First-principles data

When a neutral missing silver atom (V_{Ag}) (next to 6 Br) in Ag₃Br₂I (space group P-3m1, no. 164) (24-atom cell) is calculated with PBE, the average outward movement of the atoms coordinating the defect site is 0.086 Å and the maximum host-atom displacement is 0.086 Å.

We ran PBE on a neutral missing zinc atom (V_{Zn}) in ordered Mg₀.₅Zn₀.₅O (space group R-3m, no. 166) (under -1.6% of biaxial strain in the (0001) plane ({111} on the underlying cubic axes), 28-atom cell) and found that its average outward movement of the atoms coordinating the defect site is 0.126 Å and its maximum host-atom displacement is 0.129 Å.